When Mg4Au2Sn (R-3m, No. 166) is calculated with MS-PBEl, the formation energy is -0.44 eV/atom. We ran r2SCAN on Cr8B3C (C2) and found that its formation energy is -0.09 eV/atom. We ran r2SCAN on La3GdCd12 (P-6m2) and found that its formation energy is -0.33 eV/atom. When ZrTiZnGa (I-4m2, No. 119) is calculated with r2SCAN, the formation energy is -0.41 eV/atom. When K2TeBr4I2 (C2/m, No. 12) is calculated with r²SCAN+SOC (remark: doubtful: it includes the strain energy of another functional's geometry), the formation energy is -1.17 eV/atom. We ran r2SCAN on Cs2CdGeO4 (I-4, No. 82) and found that its formation energy is -1.75 eV/atom. We ran PBEsol on ordered Ba0.5Sr0.5PtSn3 (Amm2, No. 38) and found that its formation energy is -0.69 eV/atom. When TaMo2S6 (Cm, No. 8) is calculated with PBEsol (remark: doubtful: it includes the strain energy of another functional's geometry), the formation energy is -1.03 eV/atom. When CaMgC3 (Pmn21, No. 31) is calculated with r2SCAN, the formation energy is -0.14 eV/atom. When Bi2SbGaTe6 (Pm, No. 6) is calculated with rVV10, the formation energy is -0.16 eV/atom. We ran PBEsol on Pd8InGa2 (Immm, No. 71) and found that its formation energy is -0.49 eV/atom. When IrAsTe (P213, No. 198) is calculated with PBEsol, the formation energy is -0.45 eV/atom. We ran MS-B86bl on TiPdSi (P-62m, No. 189) (remark: doubtful: it includes the strain energy of another functional's geometry) and found that its formation energy is -0.86 eV/atom. When ordered Cd0.6Zn0.4Se0.4Te0.6 (Imm2, No. 44) is calculated with r2SCAN, the formation energy is -0.63 eV/atom. We ran WC on ordered Ba0.25Sr0.5Ca0.25S (Cmmm, No. 65) and found that its formation energy is -2.34 eV/atom. When Mg3Be3NiO8 (C2/m, No. 12) is calculated with PBEsol, the formation energy is -2.11 eV/atom. When Pt5NiGeSi2 (I-4m2, No. 119) is calculated with PBEsol, the formation energy is -0.58 eV/atom. When a sheet of Sb4STe5 (Cm) (1 layer) is calculated with r²SCAN+D4, the formation energy is -0.10 eV/atom. When ordered Li3AcAs0.5P1.5 (Cm, No. 8) is calculated with PET-OMat-S (machine-learned potential), the formation energy is -0.98 eV/atom. When TiVZn4 (P4/mmm, No. 123) is calculated with LDA (remark: doubtful: it includes the strain energy of another functional's geometry), the formation energy is -0.11 eV/atom. When ordered Hf2.5Ti1.5Ru (P1, No. 1) is calculated with HSE06 (remark: doubtful: it includes the strain energy of another functional's geometry), the formation energy is -0.32 eV/atom. When Ti2Co2In (P4/mbm, No. 127) is calculated with HSE06 (remark: doubtful: it includes the strain energy of another functional's geometry), the formation energy is -0.14 eV/atom. We ran PBEsol on Ir2Ni2Cu2AlGa5 (I4mm) and found that its formation energy is -0.32 eV/atom. We ran PET-MAD-S 1.6 (machine-learned potential) on a sheet of Mo3Re2S10 (Cm) (1 layer) (remark: doubtful: it includes the strain energy of another functional's geometry) and found that its formation energy is -0.75 eV/atom.